r2SCAN+rVV10 predicts that the etch step (*Si)SiBr3 + Br2(g) → *SiBr + SiBr4(g) (Br2 breaking the last Si-Si back bond) on (111) surface of silicon with one H atop every top-layer Si atom (lateral cell area of 1.15 nm²) has a d(Si–Br) of the new bond in the product of 2.26 Å.